DFT results

We ran HSE12 on a (11-20) slab of Nb3WC4 (R-3m, #166) (4.7 Å thick film) and found that its density of states N(E) averaged over approximately E_F ± 0.2 eV is 0.364 states/eV per atom.
When a (100) slab of Ba3Pd2Ga2 (Immm, #71) (10.9 Å thick film) is calculated with WC, the density of states N(E) averaged over approximately E_F ± 0.2 eV is 0.672 states/eV per atom.
We ran r2SCAN+SOC on a (110) slab of B2 VRu (4.2 Å thick film) and found that its density of states N(E) averaged over approximately E_F ± 0.2 eV is 0.983 states/eV per atom.
We ran PBEsol on V3Ru (Cmcm, #63) and found that its density of states N(E) averaged over approximately E_F ± 0.2 eV is 0.555 states/eV per atom.
We ran r2SCAN+D3(BJ)+SOC on a (10-10) slab of HgBi2 (P-3m1, #164) (15.6 Å thick film) and found that its density of states N(E) averaged over approximately E_F ± 0.2 eV is 0.417 states/eV per atom.
We ran TASK on MgLaPt4Al2 (R-3m, #166) and found that its density of states N(E) averaged over approximately E_F ± 0.2 eV is 0.328 states/eV per atom.
We ran PBEsol on a (001) slab of Ag4Cu (P4/nmm, #129) (19.1 Å thick film) and found that its density of states N(E) averaged over approximately E_F ± 0.2 eV is 0.286 states/eV per atom.
When a (110) slab of Y3ScAl4 (P4/mmm, #123) (4.9 Å thick film) is calculated with PBEsol, the density of states N(E) averaged over approximately E_F ± 0.2 eV is 0.725 states/eV per atom.